Task: estimate the r2SCAN+rVV10 result for a free-standing (0001) film of 8 cation layers cut from α (corundum, R-3c) Al2O3 (indexed on a 4.8 × 4.8 × 13.0 Å cell, with 2 H2O taken up on each face per 20 Å² cell) (remark: not checked against measurements).
Answer: average net Bader charge of surface H2O not coordinated to any cation 0.00 e

Q: What does r²SCAN give for Ta impurity at the Σ5 (310)[001] symmetric tilt grain boundary in face-centered cubic Rh (on the most open Rh site of the GB, 1 solute/0.91 nm²) (remark: this method missed its lab check)?
A: The E_seg relative to a substitutional site in bulk Rh (negative if bound) is 0.07 eV.

Task: estimate the optB88-vdW//rev-vdW-DF2 result for the reaction Ti(NH)Cl4* → Ti(NH)Cl3* + Cl* on N/Ti-terminated TiN(100) (remark: the same calculation in rev-vdW-DF2 missed its lab check).
Answer: forward activation barrier from the adsorbed reactant 0.50 eV

Q: What does harmonic transition-state theory on optB88-vdW//rev-vdW-DF2 give for the reaction Mo(NH3)(Cp)* → Mo(Cp)* + NH3* on Mo/N-terminated β-Mo2N(001) (remark: the same calculation in rev-vdW-DF2 missed its lab check on barriers; the program warned about an electronic state)?
A: The log10 of the site-normalized backward rate constant in s⁻¹ at unit coverages, 300 °C is 5.6.

Task: estimate the r2SCAN+rVV10 result for a single Cu adatom at an Sn-substituted B-type step of Cu(111), with every second edge atom replaced by Sn (remark: this method missed its lab check on barriers; the adatom is metastable, as it's lower once it enters or rearranges the surface; the added element's arrangement is assumed).
Answer: Ed on the upper terrace (hop mechanism) 0.077 eV, diffusion barrier for hopping along the lower step edge 0.360 eV, E_hop for descent over the step (from the upper edge) 0.648 eV, step-edge (Ehrlich–Schwoebel) barrier for interlayer hopping, descent saddle minus terrace saddle 0.658 eV, step-down diffusion barrier via atomic exchange, relative to the upper-edge site 0.067 eV and ES barrier for descent by exchange, E_saddle(step) − E_saddle(terrace) 0.077 eV

Task: estimate the rev-vdW-DF2//r2SCAN+rVV10 result for HBr adsorbed on amorphous Si3N4 with 4.3 NH2 and 4.3 NH per nm² (coverage 0.86 per nm², reacted: split into Br (unbound) and H (on N), 1 Br-H bond opened) (remark: not checked against measurements; one small patch, and a learned potential made the glass; the surface is metastable, as it has a lower form; other products may be lower).
Answer: reactive chemisorption energy, gas-phase reference (negative = exothermic) -1.45 eV

Q: What does PBEsol ΔSCF on r2SCAN+rVV10 geometries give for an F atom (in F4W; bonded to W; one of 2 alike) of reacted WF6 (split into F4W (on Al and Ru) and 2 × F (on Al and Ru)) on bare, unpassivated (110) RuAl (1.00 nm⁻² coverage) (remark: its lab check passed, but had no case like this; other products may be lower)?
A: The F 1s core-level binding energy relative to EF (calibrated against one experimental peak) is 684.74 eV.

Task: estimate the r²SCAN result for S at the coincidence interface of Rh(111) with N-terminated wurtzite AlN(000-1) (substituting for Rh 2.6 Å from the interface plane, one solute atom per 0.75 nm², matched at 4:3 surface cells, rotated by 30°, AlN strained by -0.1% and -0.1%) (remark: not checked against measurements; an idealized interface, with no sites tried inside the AlN).
Answer: E_seg relative to a substitutional site in bulk Rh (negative if bound) -0.34 eV

Q: What does r2SCAN-D4/SMD//B3LYP-D4 with 12 explicit outer waters give for the aqueous equilibrium [Pb(NH3)2(H2O)2]²⁺ + H2O ⇌ [Pb(NH3)2(OH)(H2O)2]⁺ + H⁺ (remark: the same calculation in ωB97M-V/SMD missed its lab check; the method's mean absolute error on like measurements is 2.6 log units)?
A: The acid ionization constant (pK_a) at 25 °C is 3.8.

Task: estimate the HISS result for an O vacancy holding one H in amorphous In-Ga-Zn oxide (In:Ga:Zn = 4:1:1) (mean over sites) (remark: a learned potential made the glass; not checked against measurements).
Answer: energy of reaction per H for incorporation of H from H2 gas into the vacancy, q = 0 before and +1 after filling, EF at CBM (negative = exothermic) -0.43 eV and energy of reaction per H for incorporation of H from H2 gas into the vacancy, q = +2 before and +1 after filling, EF at CBM (negative = exothermic) -0.31 eV

Task: estimate the harmonic transition-state theory on RPBE//rev-vdW-DF2 result for the NH3 + Cl → NH2 + HCl reaction with all species adsorbed on Al/Ir-terminated IrAl(110) (remark: a lower minimum lies just before the saddle).
Answer: log10(kf/s⁻¹) at 200 °C, per site at unit coverages -2.4, log10(kf/s⁻¹) at 300 °C, per site at unit coverages 0.0 and log10(kf/s⁻¹) at 400 °C, per site at unit coverages 1.7

Task: estimate the r²SCAN result for vanadium on the C site in 4H-silicon carbide (space group P63mc, no. 186) (neutral defect with 3 unpaired electrons at the C k site of the 4H polytype, off-site V after relaxation (similar to a vacancy–interstitial pair)).
Answer: off-centre shift of vanadium relative to the lattice site 1.26 Å

Q: What does ωB97X-D3(BJ) give for gaseous RuO3F2⁺ (doublet, rearranged, cation of: difluorotrioxoruthenium)?
A: The Hirshfeld atomic charge of Ru is 1.08 e, the minimum Hirshfeld charge on a single O atom is -0.02 e, the most positive stockholder (Hirshfeld) charge of any O atom is 0.11 e, the Hirshfeld atomic charge of each F is -0.14 e, the net Hirshfeld spin population at the Ru site is -0.10 and the lowest Hirshfeld spin population (Nα − Nβ) on one O atom is -0.05.

Task: estimate the HSE06 result for V_O in amorphous In-Zn-O (In:Zn = 1:3 at. ratio) (sample mean, EF at the conduction-band edge, referenced to ½O2) (remark: a learned potential made the glass; not checked against measurements).
Answer: E_f + Em (lowest formation energy, long-range migration barrier), q = +2 3.05 eV

Task: estimate the ωB97M-V//ωB97X-D3(BJ) result for NbOF⁺ → NbO⁺ + F (gas phase) (remark: not checked against measurements).
Answer: E_diss at 0 K 4.91 eV

Task: estimate the r2SCAN on r2SCAN+rVV10 geometries result for a surface Ni atom (bonded to 6 Al and 3 Ni, and to 2 N of the adsorbate; 0.1 Å below the adsorbate-free surface's top heavy atom) beside intact adsorbed N2O on bare, unpassivated (110) NiAl (1.08 nm⁻² coverage) (remark: at best metastable, as a reacted form is lower).
Answer: ground-state q_Bader(Ni) -1.08 e and final-state Bader charge of Ni, including the core-hole charge -0.47 e